Simulation summary

We ran ωB97X-D3(BJ) on gaseous Sn(dmamp)2 (name: bis(1-dimethylamino-2-methyl-2-propoxo)tin) and found that its max. bond angle N-Sn-O is 86 degrees and its O–Sn–O angle is 97 degrees.